Calculated properties

With rev-vdW-DF2, we obtain for C2H5 on Ir(100) a smallest bond length between C of the adsorbate and Ir of the surface of 2.12 Å, a longest C-H bond length in the adsorbate of 1.11 Å and a carbon–carbon bond length in the adsorbate of 1.52 Å.